formula	symmetry	method	shear modulus [GPa]	Young's modulus [GPa]
EuPt2	Fd-3m	GGA-PBE	59	155
Zn2Al	P-3m1, #164	r²SCAN	34	91
Tl2NiVCl6	Fm-3m, #225	r2SCAN+rVV10	26	66
Ni3SiH	Pm-3m, #221	r²SCAN	81	218
Mo2CoB2	Immm	r²SCAN	211.2	521
Ni2ZnGa	Fm-3m, #225	r²SCAN	41	115
Mo3Be	Pm-3n, #223	r²SCAN	115	297
LuHf4Ga4As	Pmmn	r²SCAN	76	189
ZrP2S6	P42/m, #84	r²SCAN	15	37
Rh2GaBi	P63/mmc	r²SCAN	52	141
double perovskite cesium sodium bismuth chloride	-	GGA-PBE	8.8	23
Ta7Nb3Ir3Pt7	Pmm2, #25	GGA-PBE	64.3	177